monoclinic La2FeAlO6 (space group No. 12), +3% biaxial strain in (001), no Poisson relaxation
functional: optB88-vdW
net magnetic moment: 0.50 μB/atom